DFT (r2SCAN) predicts that rhombohedral Mg-Ga-Al compound MgGa12Al7 (R-3) has a real part of the relative permittivity at 633 nm of -50 and an absorptive part ε2 of the complex permittivity for 633 nm light of 27.
DFT (r2SCAN) gives tetragonal Rh4Sr2GeAs3 (P-4m2) a ΔEf of -0.82 eV per atom.
DFT (r2SCAN) predicts that orthorhombic Y-Cu-Au compound Y4CuAu3 (Pmm2) has an absorptive part of the interband relative permittivity at 3 eV of 5.6 and an absorptive part of the interband relative permittivity at 5 eV of 5.5.
hybrid DFT (HSE06) predicts that orthorhombic magnesium tellurite (Pnma) has a calculated bandgap of 4.74 eV.
DFT (r2SCAN) gives orthorhombic Ta-Mo-Sn compound Ta6Mo5Sn (Immm) a mean atoms-in-molecules (AIM) basin volume for Ta of 15.8 Å³, a mean atoms-in-molecules (AIM) basin volume for Mo of 18.0 Å³ and a mean atoms-in-molecules (AIM) basin volume for Sn of 20.4 Å³.
DFT (r2SCAN) predicts that trigonal WAgSbO6 (P-31c) has a mean atoms-in-molecules (AIM) basin volume for Ag of 18.9 Å³, a mean atoms-in-molecules (AIM) basin volume for W of 8.8 Å³, a mean atoms-in-molecules (AIM) basin volume for Sb of 9.2 Å³ and a mean atoms-in-molecules (AIM) basin volume for O of 14.1 Å³.
DFT (r2SCAN) gives orthorhombic copper titanium sulfide CuTiS3 (Pnma) a ΔEf of -0.94 eV per atom.
r2SCAN+rVV10 gives tetragonal La8Sb5Se (I-4) an intraband plasma frequency of 1.83 eV, a √⟨v_F²⟩ of 1.87 ×10⁵ m/s, a ρ0λ product of 29.0 ×10⁻¹⁶ Ω m², a lowest free-carrier plasma energy of 1.73 eV, a max. plasma freq. of 1.88 eV and a best-axis ρλ of 27.7 ×10⁻¹⁶ Ω m².
DFT (r2SCAN) predicts that AuVSe2 (P63/mmc) has a hole eff. mass (ab plane) of 2.8 mₑ and a hole effective mass along c of 8.4 mₑ.
DFT (r2SCAN) gives orthorhombic Ni-Rh-Cu compound NiRh2Cu (Pmm2) a mean Ni spin magnetic moment including the spin polarization it induces of 0.78 μB.
DFT (r2SCAN) predicts that cubic strontium scandium tin oxide Sr2ScSnO6 (Fm-3m) has an absorptive part of the interband relative permittivity at 3 eV of 0.01 and an absorptive part of the interband relative permittivity at 5 eV of 0.00.
DFT (r2SCAN) gives MnNi4Ga (C2/m) a Ga 4p PDOS per atom integrated over occupied states of 2.8 and an occupied Ga 4p band center relative to the Fermi level of -4.14 eV.